DFT results

HSE06 hybrid DFT predicts that monoclinic Cd4Hg2Se4TeS (Cm, No. 8) (remark: doubtful: it includes the strain energy of another functional's geometry) has a mixing energy relative to Cd2HgSe2Te and Cd2HgSe2S in the Cm structure of 4.497 meV atom⁻¹.